DFT results

* CuSi [P63/mmc]: DFT-LDA formation enthalpy 0.41 eV atom⁻¹
* monoclinic Na2SiS3 [C2/m]: PET-MAD-S 1.6 (machine-learned potential) formation enthalpy -1.19 eV atom⁻¹